r2SCAN gives BiSb3Ge2O10 [P1, triclinic] an average bond length from Sb to its 6 closest atoms of 2.405 angstrom. r2SCAN gives Fe2BiSbO8 [Immm] (remark: not the ground state) an average bond length from Sb to its 6 closest atoms of 1.998 angstrom. PBEsol predicts that ScSbSe3 [P2_1/m, monoclinic] has an average bond length from Sb to its 6 closest atoms of 2.890 angstrom. r2SCAN+D3(BJ) predicts that BiSb3Te6 [Pm, monoclinic] has an average bond length from Sb to its 6 closest atoms of 3.088 angstrom and an average bond length from Bi to its 6 closest atoms of 3.139 angstrom.